Computed values

With PET-OMat-S (machine-learned potential), we obtain for Al₂LuSi₂ [P3̄m1] (-0.8% (0001) biaxial strain) a lowest optical phonon frequency at Γ (imaginary shown as negative) of 146.2 cm-1. With r2SCAN, we obtain for Pb₄Sr₂Sb₃As [Cm] a lowest optical phonon frequency at Γ (imaginary shown as negative) of 34.31 cm-1. Calculations on germanium(II) sulfide (GeS) [P3m1] (-1% (0001) biaxial strain) with rev-vdW-DF2 yield a lowest optical phonon frequency at Γ (imaginary shown as negative) of 232.4 cm-1. With vdW-DF3-opt1, we obtain for bismuth sulfide chloride (BiSCl) [P3m1] (same cell size and shape as BiSBr) a lowest optical phonon frequency at Γ (imaginary shown as negative) of 98.48 cm-1. Calculations on zinc silicon nitride (ZnSiN₂) [R3̄m] with PBEsol yield a lowest optical phonon frequency at Γ (imaginary shown as negative) of 95.11 cm-1, an average high-frequency dielectric constant of 6.752, a long-wavelength refractive index n∞ averaged over polarisation directions of 2.598 and an extraordinary minus ordinary refractive index of 0.158. In the lab, ZnSiN2 (Pna21) shows a refractive index of 2.18 (film, at 676.4 nm, in the basal plane, TM guided mode, assumed to be n_y). With PBEsol, we obtain for AgLa₂Si [Pmmm] a lowest optical phonon frequency at Γ (imaginary shown as negative) of 60.37 cm-1. Calculations on AlIn₄Sb₅ [I4̄m2] with PBEsol yield a lowest optical phonon frequency at Γ (imaginary shown as negative) of 34.13 cm-1. With SOGGA, we obtain for chalcopyrite cadmium germanium diarsenide a lowest optical phonon frequency at Γ (imaginary shown as negative) of 39.61 cm-1.